Calculated properties

Crystal; Space group; Case; Functional; Remark; Result
clean TiC(100) surface; -; reaction MoF6 → MoF4* + F* + F* (in which further bonds part too), 1.21 nm² cell; r2SCAN+rVV10; "this method missed its lab check on barriers; a lower path may exist; other bonds change too; the saddle covers only part of the step; the saddle may be that of another motion"; "transition-state energy (relative to the separated reactants) -3.70 eV; largest barrier from a minimum on the path itself 0.04 eV"
Mo; Im-3m, No. 229; freestanding [111]-oriented nanowire, 0.94 nm in diameter,, 12 atoms per repeat; RPBE on rescaled r2SCAN geometries; this method missed its lab check on elements' work functions; work function 4.05 eV
LaRu4B4; P42/n; r2SCAN structure; DFT-HSE06; -; "ballistic conductance per area (across the (001) plane) 0.456 ×10¹⁵ S/m²; ballistic conductance per area (across the (100) plane) 0.333 ×10¹⁵ S/m²; ballistic conductance per area (across the (110) plane) 0.350 ×10¹⁵ S/m²; ballistic conductance per area (across the (101) plane) 0.438 ×10¹⁵ S/m²; ballistic conductance per area (across the (111) plane) 0.424 ×10¹⁵ S/m²"
amorphous In-Zn-O with In:Zn = 1:5; -; "O atom (bonded to 4 Zn; 3.93 Å from the defect) at interstitial H (charge +1; as a hydroxyl; nearest metals Zn at 2.5 Å, Zn at 2.5 Å, Zn at 2.6 Å, Zn at 2.7 Å and Zn at 2.8 Å)"; HSE06 on r2SCAN geometries; "such values missed their lab check; a learned potential made the glass; includes a lasting rearrangement of the glass"; quadrupole coupling C_Q of ¹⁷O 2.58 MHz
gas-phase silylation Ru(C2H5)Cp(CO)2 + SiH4 → Ru(C2H5)(SiH3)(CO)2 + CpH; -; -; ωB97X-D3(BJ); -; "activation entropy at 298 K and 1 bar (from separated reactants, singlet path) -153.2 J/(mol K); zero-point contribution to the activation enthalpy (from separated reactants, singlet path) 1.1 kJ/mol"
InGaZnO4 (amorphous); -; reaction Ga-O + HF → Ga-F + H-O of one molecule with one Ga-O bond, at one 1.84 Å bond picked for a low transition state, with the attacked Ga bonded to 4 O, and the leaving O to 3 Ga at angles of 114° and 152° to the bond; r2SCAN+rVV10; "this method missed its lab check on reaction energies; a learned potential made the glass; other bonds change too; the search is unsure in glasses with a metal; the molecule falls apart with no barrier; the attacked bond doesn't fully break"; reaction energy (from the free gas and the empty glass, negative if favourable) -0.86 eV
gas-phase reaction GeMe3(OiPr) → GeHMe3 + Me2CO; -; -; ωB97M-V//PBE0-D3(BJ); not checked against measurements; "reaction enthalpy at 298 K 89.9 kJ/mol; Gibbs energy of reaction at 298 K and 1 bar 39 kJ/mol; Gibbs energy of reaction at 500 K and 1 bar 4 kJ/mol; Gibbs energy of reaction at 700 K and 1 bar -31 kJ/mol"
L21 Ni2ZrSn; -; r2SCAN structure; r2SCAN + Boltzmann transport with a constant mean free path; this method missed its lab check; "apparent carrier density from the size of the mean Hall coefficient at 295 K 1.91 ×10²² cm⁻³; Hall mobility at 295 K per nm of mean free path 2.39 cm²/(V s)"